Simulation summary

low-density a-InGaZnO₄ (ρ = 5.24 g/cm³), In atom (bonded to 6 O; 3.94 Å from the defect) at an O vacancy (charge 0; the missing O was bonded to 2 In and 1 Ga; nearest metals In at 2.4 Å, In at 2.5 Å, Ga at 3.1 Å, Ga at 3.4 Å and In at 3.5 Å); HSE06 on r2SCAN geometries (remark: such values missed their lab check, which had only other elements; a learned potential made the glass); quadrupole coupling constant C_Q of ¹¹⁵In 153 MHz
amorphous oxide with a metal composition of In:Ga:Zn = 4:1:1, In atom (bonded to 6 O; 3.77 Å from the defect) at an O vacancy holding two H (charge +2; as one H on metal and a hydroxyl; the missing O was bonded to 3 In and 1 Zn; nearest metals Zn at 1.9 Å, In at 2.1 Å, In at 2.2 Å, In at 2.4 Å and In at 3.6 Å); HSE06 on r2SCAN geometries (remark: such values missed their lab check, which had only other elements; a learned potential made the glass); quadrupole coupling constant C_Q of ¹¹⁵In -352 MHz
amorphous oxide with a metal composition of In:Ga:Zn = 3:1:1, In atom (bonded to 5 O; 2.59 Å from the defect) at interstitial H (charge +1; as a hydroxyl; nearest metals In at 2.6 Å, In at 2.6 Å, In at 2.8 Å, In at 2.9 Å and In at 3.1 Å); HSE06 on r2SCAN geometries (remark: such values missed their lab check, which had only other elements; a learned potential made the glass); quadrupole coupling constant C_Q of ¹¹⁵In -192 MHz
amorphous In-Ga-Zn oxide (In:Ga:Zn = 2:1:1), In atom (bonded to 6 O at 2.04 to 2.58 Å), defect-free, quenched sample 5; r2SCAN with semicore states (remark: such values missed their lab check, which had only other elements; a learned potential made the glass); quadrupole coupling constant C_Q of ¹¹⁵In -229 MHz
amorphous In-Ga-Zn oxide (In:Ga:Zn = 10:1:1), In atom (bonded to 7 O; to 5 O without the defect; 3.96 Å from the defect) at an O vacancy holding two H (charge 0; as two H on metals; the missing O was bonded to 3 In and 1 Zn; nearest metals In at 2.1 Å, In at 2.2 Å, Zn at 2.3 Å, In at 3.1 Å and In at 3.2 Å); LAK on r2SCAN geometries (remark: such values missed their lab check, which had only other elements; a learned potential made the glass; the sign means little, as η is near 1); quadrupole coupling constant C_Q of ¹¹⁵In -176 MHz
amorphous In2O3, In atom (bonded to 4 O; to 5 O without the defect; 3.70 Å from the defect) at an O vacancy (charge 0; the missing O was bonded to 4 In; nearest metals In at 1.8 Å, In at 2.0 Å, In at 2.6 Å, In at 3.0 Å and In at 3.7 Å); r²SCAN (remark: such values missed their lab check, which had only other elements; a learned potential made the glass; it may ionize in a larger cell); quadrupole coupling constant C_Q of ¹¹⁵In 209 MHz; quadrupolar asymmetry 0.74